r²SCAN run on zinc-blende indium monophosphide (space group F-43m), vacancy-phosphorus pair (v(In)–P(In)), charge -1, Cs symmetry, local vibrational mode: the 6th highest of 10 found about its light atoms, mostly of atoms other than the defect's P, in a phonon gap (remark: its lab check passed, but had no case like this; further local modes may be missing) finished: harm. freq. = 274 cm-1
HISS run on sinoite (disilicon dinitride oxide), antimony atom occupying a silicon lattice site, N↑ − N↓ equivalent to 1 μB at q = -2 and 0 μB at q = -3, higher-lying local minimum at q = -2 (remark: one charge is never the lowest (negative U); the same atoms are lower as another defect) finished: ΔQ (-2/-3) = 3.20 amu^½ Å, maximum ionic displacement between the -2 and -3 charge states = 0.50 Å